First-principles data

When AuI [Cmme, orthorhombic] is calculated with TASK, the calculated lowest direct bandgap is 2.470 eV. We ran r2SCAN meta-GGA on LaRhSi [P4/nmm, tetragonal] (remark: doubtful: it relaxed to a cell whose proportions differ from the given one's by over 8%; without LO-TO splitting) and found that its highest-frequency Γ mode without LO–TO splitting is 332 cm-1. When ordered Cd0.875Hg0.125Te [P3m1, trigonal] is calculated with r2SCAN meta-GGA (remark: without LO-TO splitting), the highest-frequency Γ mode without LO–TO splitting is 161 cm-1. When Zr8Pt2AgAu [I4/mmm, tetragonal] is calculated with HSE06 hybrid DFT, the DOS within ~0.4 eV of EF is 0.465 states/eV per atom.